With HSE06-D3(BJ)//r²SCAN+rVV10, we obtain for the reaction O-H* + BMe3 → O-BMe2* + CH4 (first ligand exchange) on (101) surface of α-cristobalite SiO2 with 4.9 Q³ silanols per nm² (1.63 nm² cell) (remark: r2SCAN+rVV10 missed its lab check on barriers) an activation barrier (from the adsorbed state) of 0.95 eV, a transition-state energy (relative to the separated reactants) of 0.55 eV, a reverse barrier (from the adsorbed products) of 2.23 eV and an overall barrier (largest rise from any state to a later one, desorption included) of 0.95 eV.
Calculations on the etch step (*Si)SiH2F + HF(g) + H2O(g) → *SiH + H2O(g) + SiH2F2(g) (HF breaking the last Si-Si back bond, with H2O as the proton's relay) on Si(111) surface with each topmost Si atom bonded to one H atom (1.15 nm² cell) with HSE06-D3(BJ)//r²SCAN+rVV10 with a CCSD(T) cluster correction (remark: r2SCAN+rVV10 missed its lab check on barriers) yield an activation barrier (from the adsorbed state) of 1.20 eV, a transition-state energy (relative to the separated reactants) of 0.51 eV and a reverse barrier (from the adsorbed products) of 2.20 eV.